Computed values

Within r2SCAN+rVV10, a ferroelectric Pca2_1 Hf0.5Zr0.5O2(001) film sandwiched between W(110) electrodes under short-circuit conditions (8 cation planes thick, ordered alloy, bcc W strained to fit the film, abrupt single-domain model, polarization counted from cubic fluorite, with 1 O removed for each outermost cation at its top interface, polarized away from the top interface, at the interface that the polarization points toward) (remark: not checked against measurements) is found to have a N_contacts/A for O(film)–W(electrode) of 8.8 per nm², a minimum d(O–W) across the interface (film O, electrode W) of 2.03 Å, an average O(film)–W(electrode) bond length of 2.10 Å, a N_contacts/A for Zr(film)–W(electrode) of 15.1 per nm², a minimum d(Zr–W) across the interface (film Zr, electrode W) of 2.81 Å and an average Zr(film)–W(electrode) bond length of 3.25 Å.
Within PBEsol ΔSCF on r2SCAN+rVV10 geometries, a C atom (bonded to 3 H and Si; C-Si 1.85 Å) of intact adsorbed SiMe2(NMe2)2 on clean (0001) face of Al2O3 in the alpha phase (adsorbate coverage of 0.73 per nm²) (remark: not checked against measurements; at best metastable, as a reacted form is lower) is found to have a carbon 1s core-level shift (CLS) vs. the C atom with 3 H and one Si as nearest neighbours in the free SiMe2(NMe2)2 molecule of 0.01 eV.
Within rev-vdW-DF2, the reaction HCl* → Cl* + H* on Mo(110) precovered with 8.9 Cl per nm² (1.12 nm² cell) (remark: not checked against measurements; the layer rearranges into a higher form than its reference, and a lower one may exist) is found to have a reaction energy with each species adsorbed separately of -0.64 eV.
the bcc W(110)–bcc Ta(110)–bcc W(110) double-interface system with 7 Ta planes (bottom-to-top order, ≤2.7% strain, close-packed directions aligned) was studied in LAK + Landauer transport (remark: the same calculation in r2SCAN missed its lab check on sharp joins of pure metals; an idealized interface), where its area-specific resistance equals 1.48 fΩ m², its average probability of electron reflection equals 50.1 % and its Landauer conductance per unit cross-sectional area equals 0.3388 ×10¹⁵ S/m².
the gas-phase reaction CH3NHCH2CH2N(CH3)CH3 → CH3NHCH2CH2NCH3 + CH3 was studied in r2SCAN-D4//PBE0-D3(BJ) (remark: not checked against measurements), where its 298 K enthalpy of reaction equals 275.2 kJ/mol.
Within r2SCAN meta-GGA, Al_Cu–V_Cu defect complex in CuAl (C2/m, monoclinic) (β = 125°) (remark: not checked against measurements; a lower path may exist; the path runs obliquely to this direction) is found to have an activation volume of migration along the c axis of 2.5 Å³, a Vineyard attempt frequency along c of 27 THz and a magnitude of the imaginary frequency at the saddle point along c of 3.3 THz.
An O atom (bonded to 1 In, 2 Ga and 1 Zn; 2.88 Å from the defect) at an O vacancy holding two H (charge +2; as one H on metal and a hydroxyl; the missing O was bonded to 3 In and 1 Zn; nearest metals In at 2.1 Å, In at 2.1 Å, In at 2.6 Å, Zn at 2.7 Å and Ga at 3.2 Å) in non-crystalline InGaZnO4 formed by cooling at 3 kelvin per picosecond was studied in r2SCAN meta-GGA (remark: such values missed their lab check; a learned potential made the glass), where its electric quadrupole coupling constant C_Q of the O-17 nucleus equals -2.01 MHz and its electric field gradient asymmetry parameter equals 0.31.
Within ωB97M-V/SMD//B3LYP-D4, the aqueous oxidation of the Si-Ge bond of SiH(SiH3)2-GeH3 (a cluster model of SiGe) by peracetic acid (3 further explicit waters, etchant at 1 mol/L, one-step oxidation) (remark: this method missed its lab check) is found to have a G(reactant complex) − G(separated reactants) at 25 °C of 21.9 kJ/mol, a Gibbs energy of the transition state relative to the separated reactants (Si-O forms, Ge-O forms, Si-Ge breaks, O-O breaks and 2 H transfers, 25 °C) of 126.2 kJ/mol and a G(product complex) − G(separated reactants) at 25 °C of -389.5 kJ/mol.
dissociative ionization of gaseous CF3SH to CF3⁺ + SH + 2e⁻ by electron impact (parent molecule: trifluoromethanethiol) was studied in B2GP-PLYP-D3(BJ)//ωB97X-D3(BJ) (remark: not checked against measurements), where its thermochemical threshold Eth(0 K) equals 12.22 eV.
The reaction O-H* + MoCl5 → O-MoCl4* + HCl at a full inhibitor layer of bis(dimethylamino)dimethylsilane (bound by SiMe2(NMe2)2 + H* → SiC4H12N* + C2H7N; 2.1 per nm²) on amorphous SiO2 with 4.1 OH per nm² (1.45 nm² cell, gas at 10 Pa) was studied in transition-state theory on r2SCAN+rVV10 (remark: not checked against measurements; one patch of a glass that a learned potential made; the slab has a lower form; with estimated vibrations), where its log10 of the net turnover frequency in s⁻¹ at 250 °C, neglecting competing reactions equals -2.7, its log10 of the net turnover frequency in s⁻¹ at 400 °C, neglecting competing reactions equals -2.4 and its log10 of the net turnover frequency in s⁻¹ at 550 °C, neglecting competing reactions equals -2.1.
Within DFT-LDA, a parallel bilayer of HfSe2 on GaSe in AbbA AbC stacking (site letters run upward, cations lowercase and anions uppercase, layers constrained to equal in-plane lattice constants) (remark: not checked against measurements) is found to have a relative energy (AbbA BcA stacking taken as zero) of 69.28 meV per unit cell, an interlayer gap Δz between the interfacial atomic planes of 3.642 Å and an electrostatic potential of the top vacuum region relative to the bottom one of -177.8 mV.
C_As at the (111) intrinsic stacking fault in InAs (F-43m, cubic) (defect charge of -1) was studied in r2SCAN (VASP) (remark: not checked against measurements; uncertain by about 0.005 eV from the potential step across the fault), where its dopant segregation energy at the site closest to the fault plane, taken from the side of the polar fault with the lower dopant energy, negative values meaning segregation is favored equals 0.042 eV and its minimum segregation energy over sites near the planar fault, for the side of the polar fault on which the defect has the lower energy, negative if bound to the fault equals 0.011 eV.
the reaction C2H5* → C2H4* + H* on NiSi2(111) was studied in non-spin-polarized r2SCAN+rVV10//rev-vdW-DF2 in VASP (remark: the same calculation in rev-vdW-DF2 missed its lab check; these minima needn't be the lowest), where its Ea,fwd (from the adjacent pre-TS minimum) equals 1.898 eV and its Ea,rev from the local minimum directly following the TS equals 0.274 eV.
Heusler ScNi2Sn (Fm-3m) (r2SCAN structure) was studied in HSE06 hybrid DFT, where its Sharvin conductance per unit area through the (001) plane equals 0.532 ×10¹⁵ S/m², its Sharvin conductance per unit area through the (110) plane equals 0.587 ×10¹⁵ S/m² and its Sharvin conductance per unit area through the (111) plane equals 0.614 ×10¹⁵ S/m².
An O atom (bonded to 2 In and 1 Ga; 2.47 Å from the defect) at an O vacancy (charge 0; the missing O was bonded to 1 In and 2 Ga; nearest metals Ga at 1.5 Å, Ga at 1.6 Å, In at 2.3 Å, Zn at 3.1 Å and Ga at 3.4 Å) in non-crystalline In–Ga–Zn oxide with [In]:[Ga]:[Zn] = 1:1:2 was studied in HSE06 on r2SCAN geometries (remark: such values missed their lab check; a learned potential made the glass; the sign means little, as η is near 1), where its electric quadrupole coupling constant C_Q of the O-17 nucleus equals 5.43 MHz.
Ir adatom on free-standing 1H-MoSe2 monolayer with a Mo monovacancy was studied in RPBE on r2SCAN+rVV10 geometries (remark: not checked against measurements; leaving the opening costs more), where its penetration barrier through the sheet from the most stable site equals 4.14 eV.